First-principles data

[GGA-PBEsol] ordered In0.5GaAl0.5O3 in R3, ordered R3 structure with 50% unlike-atom pairs (remark: doubtful: it includes the strain energy of another functional's geometry): configurational energy relative to the ordered R3 structure containing 54% unlike pairs = 11.15 meV per atom
[r2SCAN0] ordered ScIn0.5Al0.5O3 in R3, ordered R3 structure with 46% unlike-atom pairs (remark: doubtful: it includes the strain energy of another functional's geometry): configurational energy relative to the ordered R3 structure containing 54% unlike pairs = 7.951 meV per atom